Computed values

At the vdW-DF2 level, AlMe2Cl adsorbed on TiN(111), with a full layer of F in the places of the next N (coverage 1.08 per nm², intact) (remark: not checked against measurements; an idealized termination) shows an adsorption energy (against half a free [AlMe2Cl]2 molecule) of 0.03 eV.
At the PBEsol ΔSCF on r²SCAN+rVV10 geometries level, a Si atom (bonded to 4 F, and to 2 O of the surface) of intact adsorbed SiF4 on hydroxylated (1̄11) surface of monoclinic HfO₂ with 2.3 terminal and 2.3 bridging OH groups per nm² (coverage 0.76 per nm²) (remark: its lab check passed, but had no case like this) shows a core-level Si 2p3/2 binding energy (from the vacuum level of the adsorbate-free surface, calibrated to one measured line) of 108.12 eV.
According to PBE0-D3(BJ)//ωB97X-D3(BJ), the gas-phase dissociative electron attachment e⁻ + MoCl3(NH2) → MoCl3⁻ + NH2 (remark: not checked against measurements) has a thermochemical threshold energy at 0 K of 0.64 eV.
At the detailed balance with unit sticking on r²SCAN+rVV10//rev-vdW-DF2 level, CO₂ adsorbed on the Co/Si-terminated CoSi₂(110) surface (remark: the same calculation in rev-vdW-DF2 missed its lab check on binding energies) shows a log10 of the desorption rate constant in s⁻¹ (200 °C) of 6.6, a log10 of the desorption rate constant in s⁻¹ (300 °C) of 8.4 and a log10 of the desorption rate constant in s⁻¹ (400 °C) of 9.6.